ordered Zn0.5Hg1.5GeTe4 (space group C2); DFT-PBEsol; excess enthalpy over a mechanical mixture of I-4 Hg2GeTe4 and I-4 Zn2GeTe4: 8.540 meV per atom